{"compound": "Al₇Au₄Sr₃", "space_group": "C2/m, no. 12", "method": "r2SCAN", "unscreened plasma frequency [eV]": 3.64, "r.m.s. Fermi speed [×10⁵ m/s]": 5.20, "bulk resistivity × electron mean free path [×10⁻¹⁶ Ω m²]": 21.6, "plasma frequency along the direction where it is lowest [eV]": 2.29, "maximum plasma energy ħω_p [eV]": 4.87, "ρ_0λ along the best axis [×10⁻¹⁶ Ω m²]": 12.7}